Computed values

We ran PBEsol on tetragonal Mn<sub>4</sub>TaHf<sub>3</sub> (P4/mmm, No. 123) and found that its mean density of states in a window of roughly ±0.4 eV centred on E<sub>F</sub> is 1.098 states/eV per atom, its spin polarization P close to the Fermi level is -20.56 % and its maximum local spin moment is 0.642 μB. When a neutral Li-on-Bi antisite in LiSn2BiSe4 (P2/m) (32-atom cell, from the pure elements) is calculated with PBEsol+SOC (remark: doubtful: it includes the strain energy of another functional's geometry), the formation energy E<sub>f</sub> is -0.82 eV. When a Li atom occupying a Zn lattice site (site 1 of 3) in monoclinic ZnMgSSe (Cm, No. 8) (1 of 9 replaced) is calculated with r2SCAN, the unit cell dimension a is 14.90 Å, the cell parameter along the b axis is 3.983 Å, the unit-cell parameter c is 9.557 Å, the average distance from the dopant site to its 4 nearest neighbors is 2.479 Å and the relative change in volume per atom is 0.014 %. When a (001) film of LaRuSn (about 10 Å thick (on the ordered crystal's own axes), with Lu for the outermost La) is calculated with LDA, the mean density of states in a window of roughly ±0.2 eV centred on E<sub>F</sub> is 0.691 states/eV per atom.